MgHfZn3 (space group Cmcm) / DFT-r2SCAN / ωp: 4.02 eV / Fermi-surface rms average of vF: 4.77 ×10⁵ m/s / ρλ: 15.7 ×10⁻¹⁶ Ω m² / ħω_p,min: 2.80 eV / Drude plasma energy (maximum over directions): 5.09 eV / resistivity × MFP along the best axis: 10.8 ×10⁻¹⁶ Ω m²
Sr2Pt4GaSi3 (space group P-4m2, tetragonal) / DFT-r2SCAN / ωp: 4.54 eV / Fermi-surface rms average of vF: 5.40 ×10⁵ m/s / ρλ: 13.5 ×10⁻¹⁶ Ω m² / ħω_p,min: 3.03 eV / Drude plasma energy (maximum over directions): 5.13 eV / resistivity × MFP along the best axis: 10.5 ×10⁻¹⁶ Ω m²
Ti4Al5 (space group I4/mmm) / DFT-r2SCAN / ωp: 2.59 eV / Fermi-surface rms average of vF: 2.39 ×10⁵ m/s / ρλ: 19.3 ×10⁻¹⁶ Ω m² / ħω_p,min: 2.00 eV / Drude plasma energy (maximum over directions): 3.47 eV / resistivity × MFP along the best axis: 11.5 ×10⁻¹⁶ Ω m²
Cu3MoS4 (space group P-43m, cubic) / DFT-r2SCAN / ωp: 0.96 eV / Fermi-surface rms average of vF: 1.01 ×10⁵ m/s / ρλ: 58.6 ×10⁻¹⁶ Ω m² / current spin polarisation P: 100 %
ScCu2As2 (space group P-3m1, trigonal) / DFT-r2SCAN / ωp: 4.80 eV / Fermi-surface rms average of vF: 6.16 ×10⁵ m/s / ρλ: 13.7 ×10⁻¹⁶ Ω m² / ħω_p,min: 4.72 eV / Drude plasma energy (maximum over directions): 4.84 eV / resistivity × MFP along the best axis: 13.4 ×10⁻¹⁶ Ω m²
Mg2GaAl (space group P21/m) / DFT-r2SCAN / ωp: 6.22 eV / Fermi-surface rms average of vF: 10.1 ×10⁵ m/s / ρλ: 13.9 ×10⁻¹⁶ Ω m² / ħω_p,min: 4.50 eV / Drude plasma energy (maximum over directions): 7.71 eV / resistivity × MFP along the best axis: 9.96 ×10⁻¹⁶ Ω m²
SrCu4Si (space group Cmmm, orthorhombic) / DFT-r2SCAN / ωp: 5.80 eV / Fermi-surface rms average of vF: 6.95 ×10⁵ m/s / ρλ: 11.0 ×10⁻¹⁶ Ω m² / ħω_p,min: 4.62 eV / Drude plasma energy (maximum over directions): 6.48 eV / resistivity × MFP along the best axis: 9.02 ×10⁻¹⁶ Ω m²
La2C2F (space group C2/c, monoclinic) / DFT-r2SCAN / ωp: 2.65 eV / Fermi-surface rms average of vF: 4.71 ×10⁵ m/s / ρλ: 35.4 ×10⁻¹⁶ Ω m² / ħω_p,min: 0.68 eV / Drude plasma energy (maximum over directions): 3.90 eV / resistivity × MFP along the best axis: 18.6 ×10⁻¹⁶ Ω m²
SrIrGe3 (space group I4mm, tetragonal) / DFT-r2SCAN / ωp: 4.07 eV / Fermi-surface rms average of vF: 6.33 ×10⁵ m/s / ρλ: 19.7 ×10⁻¹⁶ Ω m² / ħω_p,min: 3.70 eV / Drude plasma energy (maximum over directions): 4.73 eV / resistivity × MFP along the best axis: 14.2 ×10⁻¹⁶ Ω m²
Ca2NiPtO6 (space group C2/m, monoclinic) / r2SCAN+U / ωp: 1.34 eV / Fermi-surface rms average of vF: 1.35 ×10⁵ m/s / ρλ: 40.3 ×10⁻¹⁶ Ω m² / ħω_p,min: 1.21 eV / Drude plasma energy (maximum over directions): 1.46 eV / resistivity × MFP along the best axis: 35.1 ×10⁻¹⁶ Ω m²
Sr3Cu4As4 (space group P-3m1, trigonal) / DFT-r2SCAN / ωp: 2.75 eV / Fermi-surface rms average of vF: 3.80 ×10⁵ m/s / ρλ: 27.2 ×10⁻¹⁶ Ω m² / ħω_p,min: 0.50 eV / Drude plasma energy (maximum over directions): 3.35 eV / resistivity × MFP along the best axis: 18.4 ×10⁻¹⁶ Ω m²
Zr2Ta4Zn3C3 (space group C2/c, monoclinic) / DFT-r2SCAN / ωp: 2.51 eV / Fermi-surface rms average of vF: 2.91 ×10⁵ m/s / ρλ: 24.3 ×10⁻¹⁶ Ω m² / ħω_p,min: 2.25 eV / Drude plasma energy (maximum over directions): 2.94 eV / resistivity × MFP along the best axis: 17.6 ×10⁻¹⁶ Ω m²